DFT results

Formula  Symmetry  System  Method  Result
Sr-Zn-Sn compound Sr₃Zn₂Sn₄  C2/m, no. 12  (010) slab, 9.3-Å-thick slab  PBEsol  density of states within about 0.2 eV of the Fermi level 0.452 states/eV per atom
Fe-Co-Pt compound FeCo₄Pt  P6/mmm, no. 191  (101̄0) slab, 3.5-Å-thick slab  PBEsol  density of states within about 0.2 eV of the Fermi level 1.074 states/eV per atom; spin polarisation near the Fermi level -70.21 %; largest spin moment on one atom 2.782 μB
Sc4BBrCl4  C2/m  -  r2SCAN  density of states within about 0.2 eV of the Fermi level 0.420 states/eV per atom
SbSc₂Te  R3m, no. 160  (112̄0) slab, 4.0-Å-thick slab  r2SCAN  density of states within about 0.2 eV of the Fermi level 0.928 states/eV per atom
yttrium palladium aluminum silicide (Y₃PdAl₃Si₂)  P6̄2m, no. 189  -  PBEsol  density of states within about 0.2 eV of the Fermi level 0.398 states/eV per atom; shear modulus (Hill average) 66.84 GPa; Young's modulus (Hill average) 164.5 GPa; elastic constant C11 164.7 GPa; elastic constant C12 65.36 GPa; elastic constant C13 67.12 GPa
CrAl2  I41/amd  (001) surface, 11.5 Å film  r2SCAN  density of states within about 0.2 eV of the Fermi level 0.448 states/eV per atom; spin polarisation near the Fermi level -0.03 %; largest spin moment on one atom 3.575 μB
Pt2AuSn4  -  (0001) film, about 9 Å thick (on the ordered crystal's own axes)  MVS  density of states within about 0.2 eV of the Fermi level 0.598 states/eV per atom
Bi₂CSc₂Ti₂  -  (001) surface slab, thickness ≈ 15 Å, indices referred to the ordered cell, Hf substituted for the outermost Sc  BLYP  density of states within about 0.2 eV of the Fermi level 0.706 states/eV per atom
IrCoGe4  P4/mmm  (101) surface, 10.0 Å film  HSE06  density of states within about 0.2 eV of the Fermi level 0.487 states/eV per atom
hafnium tantalum nitride (HfTaN₂)  P3̄m1, no. 164  -  LDA  density of states within about 0.2 eV of the Fermi level 0.418 states/eV per atom; mean Fermi velocity 4.819 10⁵ m/s
ReFeP  Pnma  (010) surface, 3.7 Å film  HSE06  density of states within about 0.2 eV of the Fermi level 0.289 states/eV per atom; spin polarisation near the Fermi level 7.76 %; largest spin moment on one atom 3.240 μB
La-Ir-Al compound LaIrAl₂  R3m, no. 160  (112̄0) slab, 10.9-Å-thick slab  LDA  density of states within about 0.2 eV of the Fermi level 0.579 states/eV per atom
Ru-Rh-Pt compound RuRh₄Pt₄  -  (100) surface slab, slab thickness of about 8 Å, surface indexed in the ordered cell  AM05  density of states within about 0.2 eV of the Fermi level 1.562 states/eV per atom
Sr-Ag-In compound Sr₂Ag₂In  C2/c, no. 15  (100) slab, 5.1-Å-thick slab  PBEsol  density of states within about 0.2 eV of the Fermi level 0.718 states/eV per atom
V-Ni compound VNi₃  P6₃/mmc, no. 194  (101̄0) slab, 8.5-Å-thick slab  HSE06  density of states within about 0.2 eV of the Fermi level 0.363 states/eV per atom
yttrium gold silicide (YAuSi)  P6̄m2, no. 187  (112̄0) slab, 4.3-Å-thick slab  r2SCAN  density of states within about 0.2 eV of the Fermi level 0.840 states/eV per atom
C₃Si₂W  Imm2, no. 44  (010) slab, 4.8-Å-thick slab  r2SCAN  density of states within about 0.2 eV of the Fermi level 0.124 states/eV per atom
FeCoNi  P4/mmm  (110) surface, 6.9 Å film  PBEsol  density of states within about 0.2 eV of the Fermi level 1.082 states/eV per atom; spin polarisation near the Fermi level -61.10 %; largest spin moment on one atom 2.866 μB
Hf3RuZn2  P4/mmm  -  N12  density of states within about 0.2 eV of the Fermi level 0.366 states/eV per atom
Ta-Ir compound TaIr₂  -  (010) surface slab, thickness: approx. 12 Å  PBEsol  density of states within about 0.2 eV of the Fermi level 0.637 states/eV per atom
Sr-La-Ag compound SrLa₄Ag₅  P4/mmm, no. 123  (110) slab, 8.0-Å-thick slab  PBEsol  density of states within about 0.2 eV of the Fermi level 1.133 states/eV per atom
CaZr5N6  C2/m  (010) surface, 14.6 Å film  LDA  density of states within about 0.2 eV of the Fermi level 0.322 states/eV per atom
MgSc2Pt2  P4/mbm  (100) surface, 3.7 Å film  TM  density of states within about 0.2 eV of the Fermi level 0.829 states/eV per atom
hafnium rhodium arsenide (HfRhAs)  -  (101̄0) surface slab, slab thickness of about 11 Å, surface indexed in the ordered cell  TASK  density of states within about 0.2 eV of the Fermi level 0.613 states/eV per atom
Ag2CuIn4  C2/m  (100) surface, 11.9 Å film  HSE06  density of states within about 0.2 eV of the Fermi level 0.294 states/eV per atom
Ca3Au4Ge2  C2/m  (110) surface, 8.2 Å film  SOGGA  density of states within about 0.2 eV of the Fermi level 0.420 states/eV per atom
Y-Zr-Ga compound YZr₂Ga  Cmcm, no. 63  (110) slab, 8.3-Å-thick slab  rMS-RPBEl  density of states within about 0.2 eV of the Fermi level 1.094 states/eV per atom
Hf4IrAu  P4/mmm  (110) surface, 4.6 Å film  r2SCAN  density of states within about 0.2 eV of the Fermi level 0.951 states/eV per atom
Sc-Zr-Zn compound ScZr₂Zn₅  I4/mmm, no. 139  (100) slab, 6.6-Å-thick slab  HSE06  density of states within about 0.2 eV of the Fermi level 0.579 states/eV per atom
rhodium nickel boride (Rh₃NiB₂)  C2/m, no. 12  (100) slab, 5.5-Å-thick slab  HSE06  density of states within about 0.2 eV of the Fermi level 0.750 states/eV per atom
scandium zirconium nitride (ScZr₅N₆)  C2/m, no. 12  (010) slab, 4.8-Å-thick slab  PBEsol  density of states within about 0.2 eV of the Fermi level 0.604 states/eV per atom
hafnium niobium telluride (HfNb₂Te₆)  C2/m, no. 12  two-dimensional structure, 1-layer slab  r²SCAN+D3(BJ)  density of states within about 0.2 eV of the Fermi level 0.666 states/eV per atom